compound & symmetry & method & static k value & observed \\
\hline
tetragonal K2FeP2O7 & #113 & r2SCAN+U and HSE06 & 5.6 & - \\
orthorhombic FeAs4 & #20 & r²SCAN & 30.9 & - \\
orthorhombic In2SiO5 & #58 & r²SCAN & 7.3 & - \\
KNd(SO4)2 & P-1 & r²SCAN & 8.4 & - \\
orthorhombic Ag3PSe4 & #31 & r²SCAN & 11.3 & - \\
Bi12GeO20 & I23 & r²SCAN & 37.5 & static permittivity 40 (sillenite, 298 K) \\
Ca2IrO4 & Pbca & PBEsol+U & 23.9 & - \\
monoclinic CaFeO2Cl & #12 & r2SCAN+U and HSE06 & 9.5 & - \\